{"compound": "V2B3", "space_group": "Cmcm", "method": "DFT (LDA)", "electronic DOS in a window of about ±0.4 eV centered on the Fermi energy [states/eV per atom]": 0.400}
{"compound": "Mg4ScRh5", "space_group": "P4/mmm, tetragonal", "method": "DFT-r2SCAN", "unit-cell edge length a [Å]": 3.129, "lattice parameter c [Å]": 15.43}